* Si(110), with one H on each top Si atom versus amorphous SiO2 with 4.1 OH per nm², initial uptake of B2H6 with no inhibitor, precursor at 10 Pa: transition-state theory on r2SCAN+rVV10 (no better than guessing on published processes) (remark: this method missed its lab check on sticking probabilities; first steps on ideal surfaces, not a film's selectivity; one patch of a glass that a learned potential made; the slab has a lower form; this approach missed its lab check on selectivity; uptake on H-terminated Si(110) may be too low) log10 of the uptake rate on H-terminated Si(110) over that on SiO2 (400 °C) -6.3, log10 of the uptake rate on H-terminated Si(110) over that on SiO2 (500 °C) -5.3, log10 of the uptake rate on H-terminated Si(110) over that on SiO2 (600 °C) -4.6